Simulation summary

When an O atom (bonded to 2 In and 1 Ga; 3.37 Å from the defect) at an O vacancy holding two H (charge +2; as one H on metal and a hydroxyl; the missing O was bonded to 3 In; nearest metals In at 1.9 Å, In at 2.1 Å, In at 2.3 Å, In at 3.1 Å and Ga at 3.3 Å) in amorphous mixed oxide of indium, gallium and zinc in the atomic proportions 2:1:1 is calculated with LAK on r²SCAN geometries (remark: such values missed their lab check; a learned potential made the glass), the NQCC C_Q for ¹⁷O is 4.00 MHz. When Hf₀.₅Zr₀.₅O₂ with the tetragonal P42/nmc structure (coherent with the (001) plane of the polar phase at -2% biaxial strain, in its own most stable orientation, one SQS supercell (Hf₁₆Zr₁₆O₆₄)) is calculated with DFT-LDA (remark: not checked against measurements), the computed energy band gap is 4.09 eV. We ran B2GP-PLYP-D3(BJ)//ωB97X-D3(BJ) on the gas-phase dissociation V(O)Me → VMe + O (remark: not checked against measurements) and found that its bond dissociation energy (BDE) at 0 K is 6.59 eV. When Pca2₁ Hf₀.₅Zr₀.₅O₂ with Ga on 3.12% and Ta on 3.12% of the cation sites (no applied stress, one SQS realization with cell contents Hf₁₅Zr₁₅GaTaO₆₄) is calculated with HSE (remark: not checked against measurements), the computed energy band gap (counting any defect levels) is 5.37 eV. When H loss from cyclo[C(CH₂CH₃)CH₂CH₂CH₂CH₂CH]* to the surface, giving cyclo[C(CH₂CH₃)CH₂CH₂CH₂CHCH]* + H*, on Mo(111) is calculated with RPBE//rev-vdW-DF2, the transition-state energy referenced to the vapour-phase reactant is 0.52 eV. We ran HSE06 (partly with r²SCAN force constants) + T-matrix and Boltzmann transport on interstitial B in C (Fd-3m) (charge +1, no free-carrier scattering, 1e20 defects/cm³) (remark: the same calculation in r2SCAN missed its lab check on dopants that give free carriers; from a small supercell, whose images affect the defect strongly) and found that its lattice thermal conductivity at 300 K with defect scattering from force-constant changes only (defect mass neglected) is 617 W/m-K. We ran B2GP-PLYP-D3(BJ)//ωB97X-D3(BJ) on the gas-phase dissociative ionization e⁻ + SeH(NEtMe) → Se(NEtMe)⁺ + H + 2 e⁻ (remark: not checked against measurements) and found that its minimum energy thermochemically required for the reaction at 0 K is 10.13 eV. When an F atom (bonded to Mo, and to Ru of the surface; one of 3 alike) of intact adsorbed MoF6 on O-precovered Ru(0001) (0.25 ML, hcp sites, 2×2) (surface coverage 0.99 nm⁻²) is calculated with r²SCAN+rVV10 (remark: partly dissociated, with a bond stretched by over 18%), the F-Mo bond distance is 2.11 Å, the F–Ru(surf) bond length is 2.13 Å and the Δz above the uppermost heavy atom of the adsorbate-free surface is 0.8 Å. When an aluminum monovacancy in sapphire (alumina) (charge -2, spin 1/2, about C1 symmetry, nucleus: O with 3 Al at 1.87 to 1.99 Å, with the most spin) is calculated with r²SCAN on HSE06 geometries, the ¹⁷O CQ is -11.0 MHz and the Voronoi spin population of the atom is 0.697 electrons. When the reaction O-H* + MoCl5 → O-MoCl4* + HCl at a full inhibitor layer of butylphosphonic acid (bound by BuPO3H2 + OH* → PC4H10O3* + H2O; 3.4 per nm²) on a-SiO₂ (4.1 OH/nm²) (1.45 nm² supercell) is calculated with HSE06-D3(BJ)//r²SCAN+rVV10 (remark: not checked against measurements; one patch of a glass that a learned potential made; the slab has a lower form), the ΔE_rxn (separated reactants → separated products) is 0.53 eV. When N interstitial at the asymmetric Σ75 (3 4̄ 0)/(2 1̄1 10) grain boundary in fcc Cu (misorientation 52.2°) (site no. 3 of 90 in order of increasing energy from a machine-learning potential, 1.04 solutes per nm²) is calculated with r²SCAN + Landauer transport (remark: this method missed its lab check on pure metals' clean boundaries; may depend on the cell's size; may not be converged), the additional specific resistance due to the solute is 0.1 fΩ m², the specific resistance is 0.296 fΩ m², the mean electron reflection probability is 25.7 % and the ballistic Landauer conductance per unit area is 0.8682 ×10¹⁵ S/m². When the gas-phase reaction WCl5(OEt) → WCl5 + OEt is calculated with ωB97M(2)//PBE0-D3(BJ) (remark: not checked against measurements; spin-orbit coupling is treated only roughly), the bond dissociation enthalpy, ΔH_298 is 283.3 kJ/mol. When K₄Au₇Ge₂ (No. 166) (crystal structure from r2SCAN) is calculated with HSE06 + Boltzmann transport with a constant relaxation time (remark: the same calculation in r2SCAN missed its lab check on Hall coefficients for a constant mean free path), the ordinary RH at 295 K (H ∥ a, low-field limit, negative if electron-like) is -2.39 ×10⁻¹⁰ m³/C, the ordinary Hall coefficient R0 in the low-field limit (T = 295 K, H ∥ c, negative for electrons) is -23.7 ×10⁻¹⁰ m³/C and the direction-averaged ordinary low-field Hall coefficient RH at 295 K (negative for electrons) is -9.49 ×10⁻¹⁰ m³/C. When V₄Al₂₃ (No. 194) is calculated with rev-vdW-DF2, the minimum Al-Al distance is 2.728 Å, the shortest Al-V interatomic distance is 2.524 Å and the minimum V-V distance is 2.639 Å. When Hf₀.₅Zr₀.₅O₂ (polar orthorhombic Pca2₁) doped with Er on 6.25% of the cation sublattice and charge-balanced by vacancies on 1.56% of O sites ((111) film, biaxial strain ε = -2%, one quasi-random cation arrangement in a Hf₁₅Zr₁₅Er₂O₆₃ cell) is calculated with r²SCAN+rVV10, the cell volume normalised by the number of cation sites is 33.11 Å³, the average polar anion displacement relative to the fluorite structure is 0.280 Å and the mean of the two in-plane normal stresses (positive in tension) is -7.9 GPa. When the etch step (*Si)2(*SiH)GeH + HCl(g) → (*Si)2GeHCl + *SiH2 (HCl breaking the Ge-Si dimer bond; Ge in place of the reacting Si atom) on H-terminated Si(100)-(2×1), one H per dimer atom (1.18 nm² surface cell) is calculated with HSE06-D3(BJ)//r²SCAN+rVV10 (remark: not checked against measurements), the adsorption energy E_ads prior to reaction, with negative values for exothermic adsorption is -0.18 eV and the reaction energy ΔEr from the isolated reactants to the product is -0.60 eV.